First-principles data

Calculations on Ca₄SbNSe (Cmcm, orthorhombic) with r²SCAN+rVV10 yield an elastic tensor component C11 of 110 GPa, an elastic tensor component C12 of 25.4 GPa, an elastic tensor component C13 of 29.8 GPa, an elastic tensor component C22 of 113 GPa, an elastic tensor component C23 of 26.0 GPa and an elastic tensor component C33 of 109 GPa.
Calculations on Ba₄Sr₂Pd (C2/m, monoclinic) with DFT (r2SCAN) yield an elastic tensor component C46 of -0.3 GPa.
With DFT (r2SCAN), we obtain for TmPtGa (Pnma, orthorhombic) an elastic tensor component C44 of 61.4 GPa, an elastic tensor component C55 of 17.1 GPa and an elastic tensor component C66 of 30.4 GPa.
With DFT (r2SCAN), we obtain for LaBN₂ (R-3c, rhombohedral) an elastic tensor component C11 of 300 GPa, an elastic tensor component C12 of 161 GPa, an elastic tensor component C13 of 84.0 GPa, an elastic tensor component C33 of 152 GPa, an elastic tensor component C44 of 41.0 GPa and an elastic tensor component C14 of -6.4 GPa.
With DFT (r2SCAN), we obtain for RuRhGa₂ (Fm-3m, cubic) an elastic tensor component C11 of 366 GPa, an elastic tensor component C12 of 150 GPa and an elastic tensor component C44 of 107 GPa.
Calculations on dititanium nitride (Ti₂N) (P-31m, trigonal) with DFT (r2SCAN) yield an elastic tensor component C11 of 375 GPa, an elastic tensor component C12 of 139 GPa, an elastic tensor component C13 of 124 GPa, an elastic tensor component C33 of 385 GPa, an elastic tensor component C44 of 80.7 GPa and an elastic tensor component C15 of 1.4 GPa.
With DFT (r2SCAN), we obtain for vanadium dioxide fluoride (VO₂F) (P1, triclinic) an elastic tensor component C11 of 72.7 GPa, an elastic tensor component C12 of -12.4 GPa, an elastic tensor component C13 of 28.9 GPa, an elastic tensor component C22 of 44.5 GPa, an elastic tensor component C23 of 13.4 GPa and an elastic tensor component C33 of 142 GPa.
Calculations on Sc₅Co₂Ir (I4/mcm, tetragonal) with DFT (r2SCAN) yield an elastic tensor component C11 of 139 GPa, an elastic tensor component C12 of 87.8 GPa, an elastic tensor component C13 of 78.3 GPa, an elastic tensor component C33 of 119 GPa, an elastic tensor component C44 of 21.4 GPa and an elastic tensor component C66 of 25.3 GPa.
Calculations on Mg2CuGa (P21/m) with DFT (r2SCAN) yield an elastic tensor component C44 of 32.8 GPa, an elastic tensor component C55 of 18.8 GPa, an elastic tensor component C66 of 54.5 GPa, an elastic tensor component C15 of 10.3 GPa, an elastic tensor component C25 of 5.1 GPa and an elastic tensor component C35 of -3.2 GPa.
With DFT (r2SCAN), we obtain for Zr₆FeNi (Amm2, orthorhombic) an elastic tensor component C44 of 34.5 GPa, an elastic tensor component C55 of 28.0 GPa and an elastic tensor component C66 of 38.5 GPa.
With DFT (r2SCAN), we obtain for Ca₂PtH₄ (Pmmn, orthorhombic) an elastic tensor component C44 of 21.1 GPa, an elastic tensor component C55 of 41.1 GPa and an elastic tensor component C66 of 29.5 GPa.
With DFT (r2SCAN), we obtain for MgPd2Cu (I4/mmm) an elastic tensor component C11 of 228 GPa, an elastic tensor component C12 of 62.5 GPa, an elastic tensor component C13 of 123 GPa, an elastic tensor component C33 of 156 GPa, an elastic tensor component C44 of 81.9 GPa and an elastic tensor component C66 of 29.9 GPa.
Calculations on Hf₄C₃N (R-3m, rhombohedral) with DFT (r2SCAN) yield an elastic tensor component C11 of 522 GPa, an elastic tensor component C12 of 118 GPa, an elastic tensor component C13 of 120 GPa, an elastic tensor component C33 of 509 GPa, an elastic tensor component C44 of 202 GPa and an elastic tensor component C14 of -0.6 GPa.
With r²SCAN+rVV10, we obtain for Ba2MgIn2Bi4 (C2/m) an elastic tensor component C46 of 5.1 GPa.
With DFT (r2SCAN), we obtain for CaZnAl (Imm2, orthorhombic) an elastic tensor component C11 of 122 GPa, an elastic tensor component C12 of 20.0 GPa, an elastic tensor component C13 of 33.0 GPa, an elastic tensor component C22 of 93.9 GPa, an elastic tensor component C23 of 27.9 GPa and an elastic tensor component C33 of 100 GPa.
Calculations on Ba₃Pd₄Sb₄ (Pmmm, orthorhombic) with r²SCAN+rVV10 yield an elastic tensor component C11 of 87.8 GPa, an elastic tensor component C12 of 38.5 GPa, an elastic tensor component C13 of 39.4 GPa, an elastic tensor component C22 of 117 GPa, an elastic tensor component C23 of 67.9 GPa and an elastic tensor component C33 of 123 GPa.
With DFT (r2SCAN), we obtain for strontium monogermanide (SrGe) (Cmcm, orthorhombic) an elastic tensor component C44 of 27.5 GPa, an elastic tensor component C55 of 36.0 GPa and an elastic tensor component C66 of 31.0 GPa.
Calculations on CuCo₂(PO₄)₂ (P-1, triclinic) with r²SCAN+U yield an elastic tensor component C44 of 49.5 GPa, an elastic tensor component C55 of 41.4 GPa, an elastic tensor component C66 of 60.1 GPa, an elastic tensor component C14 of -18.3 GPa, an elastic tensor component C15 of 27.4 GPa and an elastic tensor component C16 of -3.2 GPa.
With r²SCAN+rVV10, we obtain for Ag₂MgGaSe₄ (I-4, tetragonal) an elastic tensor component C16 of 0.6 GPa.
With r²SCAN+rVV10, we obtain for CoCrS₂ (P-4m2, tetragonal) an elastic tensor component C11 of 93.6 GPa, an elastic tensor component C12 of 48.9 GPa, an elastic tensor component C13 of 16.6 GPa, an elastic tensor component C33 of 31.4 GPa, an elastic tensor component C44 of 13.4 GPa and an elastic tensor component C66 of 69.5 GPa.
With DFT (r2SCAN), we obtain for La₅MgZn₆ (Immm, orthorhombic) an elastic tensor component C44 of 27.5 GPa, an elastic tensor component C55 of 14.7 GPa and an elastic tensor component C66 of 35.8 GPa.
With DFT (r2SCAN), we obtain for Sc₄SnGeN (Cmcm, orthorhombic) an elastic tensor component C44 of 36.0 GPa, an elastic tensor component C55 of 78.9 GPa and an elastic tensor component C66 of 36.6 GPa.
With r²SCAN+rVV10, we obtain for tin monotelluride (SnTe) (Cmcm, orthorhombic) an elastic tensor component C44 of 6.9 GPa, an elastic tensor component C55 of 62.6 GPa and an elastic tensor component C66 of 6.6 GPa.
With DFT (r2SCAN), we obtain for V₄GaC₂S (P-6m2, hexagonal) an elastic tensor component C11 of 348 GPa, an elastic tensor component C12 of 87.9 GPa, an elastic tensor component C13 of 139 GPa, an elastic tensor component C33 of 319 GPa and an elastic tensor component C44 of 153 GPa.
Calculations on YScOSe₂ (P4/nmm, tetragonal) with DFT (r2SCAN) yield an elastic tensor component C11 of 159 GPa, an elastic tensor component C12 of 49.5 GPa, an elastic tensor component C13 of 43.4 GPa, an elastic tensor component C33 of 123 GPa, an elastic tensor component C44 of 18.4 GPa and an elastic tensor component C66 of 61.3 GPa.
Calculations on Y₄PtSeS₂ (P2/m, monoclinic) with DFT (r2SCAN) yield an elastic tensor component C11 of 129 GPa, an elastic tensor component C12 of 43.2 GPa, an elastic tensor component C13 of 59.4 GPa, an elastic tensor component C22 of 144 GPa, an elastic tensor component C23 of 61.6 GPa and an elastic tensor component C33 of 120 GPa.
Calculations on Sr₂InGa (P2₁/m, monoclinic) with DFT (r2SCAN) yield an elastic tensor component C11 of 56.3 GPa, an elastic tensor component C12 of 18.8 GPa, an elastic tensor component C13 of 15.3 GPa, an elastic tensor component C22 of 64.4 GPa, an elastic tensor component C23 of 24.3 GPa and an elastic tensor component C33 of 39.8 GPa.
With r²SCAN+rVV10, we obtain for CuSb₂Xe₄F₂₀ (I-4, tetragonal) an elastic tensor component C11 of 20.8 GPa, an elastic tensor component C12 of 13.5 GPa, an elastic tensor component C13 of 11.3 GPa, an elastic tensor component C33 of 46.6 GPa, an elastic tensor component C44 of 7.4 GPa and an elastic tensor component C66 of 13.6 GPa.
With DFT (r2SCAN), we obtain for Mg5Pd4In (P4/mmm) an elastic tensor component C11 of 102 GPa, an elastic tensor component C12 of 70.9 GPa, an elastic tensor component C13 of 70.2 GPa, an elastic tensor component C33 of 102 GPa, an elastic tensor component C44 of 42.3 GPa and an elastic tensor component C66 of 47.5 GPa.
With DFT (r2SCAN), we obtain for NbV3Mo4 (P4/mmm) an elastic tensor component C11 of 321 GPa, an elastic tensor component C12 of 226 GPa, an elastic tensor component C13 of 152 GPa, an elastic tensor component C33 of 397 GPa, an elastic tensor component C44 of 45.7 GPa and an elastic tensor component C66 of 120 GPa.
With r²SCAN+U, we obtain for La₂TiVO₆ (P2₁/c, monoclinic) an elastic tensor component C46 of 3.0 GPa.
With DFT (r2SCAN), we obtain for BaNiGe (Pnma) an elastic tensor component C44 of 24.7 GPa, an elastic tensor component C55 of 20.8 GPa and an elastic tensor component C66 of 9.1 GPa.